S in place of one Al atom 4.7 Å below the Al(111) surface by RPBE on rescaled rev-vdW-DF2 geometries (remark: the same calculation in rev-vdW-DF2 missed its lab check on pure metals) -> substitution energy ΔE$_{sub}$ (S reservoir: H$_{2}$S gas minus H$_{2}$, Al reservoir: solid Al) 0.86 eV
substitutional titanium impurity on a host site 0.8 Å below the stepped (10$\bar{1}$5) face of ruthenium by BEEF-vdW on rescaled rev-vdW-DF2 geometries (remark: the same calculation in rev-vdW-DF2 missed its lab check on pure metals) -> substitution energy of Ti for Ru relative to bulk Ti and bulk Ru -1.55 eV, energy of the impurity at this site relative to the same kind of site 3.9 Å deep (negative means more stable here) -0.34 eV
Mo in place of one Rh atom 3.7 Å below the Rh(100) surface by RPBE on rescaled rev-vdW-DF2 geometries (remark: the same calculation in rev-vdW-DF2 missed its lab check on pure metals) -> substitution energy of Mo for Rh relative to bulk Mo and bulk Rh -0.78 eV
substitutional copper impurity on a host site 0.7 Å below the stepped (321) face of molybdenum by r2SCAN+rVV10 on rescaled rev-vdW-DF2 geometries (remark: the same calculation in rev-vdW-DF2 missed its lab check on pure metals) -> substitution energy of Cu for Mo relative to bulk Cu and bulk Mo 0.33 eV, energy of the impurity at this site relative to the same kind of site 4.0 Å deep (negative means more stable here) -0.85 eV